DFT results

1. Tl₂NbIO₆ (R3m): WC (remark: doubtful: it includes the strain energy of another functional's geometry) mixing energy relative to TlIO₃ and TlNbO₃ in the R3m structure 72.89 meV per atom
2. BiScS3 (P21/m): mTASK me* 0.96 m_0